Calculated properties

DFT (r2SCAN) gives VFeSb [F-43m] a strain ε of the best symmetry-retaining coincidence lattice with InP(001) of 0.9 %, a minimal coincident interface area (MCIA) with InP(001) at 2% tolerance of 17 Å², a misfit strain for the best simple symmetry-preserving match to InP(001) of 0.86 % and an epitaxial strain on InP(001) (best simple match) of 0.9 %.
DFT (r2SCAN) gives Co6InGe [P4/mmm] a strain ε of the best symmetry-retaining coincidence lattice with InP(001) of 2.8 %, a minimal coincident interface area (MCIA) with InP(001) at 2% tolerance of 175 Å², a misfit strain for the best simple symmetry-preserving match to InP(001) of 2.8 % and an epitaxial strain on InP(001) (best simple match) of 2.8 %.